Computed values

| formula | symmetry | system | method | shortest B–N bond length at the defect [angstrom] | net spin magnetic moment [μB] |
|---|---|---|---|---|---|
| wurtzite AlN | P63mc | B on Al's site next to Ca on Al's site, charge 0, Cs symmetry | r2SCAN | 1.438 | 1 |